First-principles data

Calculations on monoclinic La2ScInO6 (space group P21/c, monoclinic) with HSE06 yield a smallest first-neighbour distance of lanthanum of 2.376 Å and a maximum first-shell bond length around lanthanum of 2.969 Å.

With HSE06, we obtain for monoclinic Ba2LaTaO6 (space group P21/c, monoclinic) a smallest first-neighbour distance of lanthanum of 2.379 Å and a maximum first-shell bond length around lanthanum of 2.389 Å.

With r2SCAN, we obtain for monoclinic La2Mo2C3 (space group C2/m, monoclinic) a smallest first-neighbour distance of lanthanum of 2.585 Å and a maximum first-shell bond length around lanthanum of 2.762 Å.

Calculations on monoclinic La5Nb2O12 (space group C2/m, monoclinic) with r2SCAN yield a smallest first-neighbour distance of lanthanum of 2.415 Å and a maximum first-shell bond length around lanthanum of 2.567 Å.

With HSE06, we obtain for monoclinic LaMoN3 (space group P21/m, monoclinic) a smallest first-neighbour distance of lanthanum of 2.449 Å and a maximum first-shell bond length around lanthanum of 2.533 Å.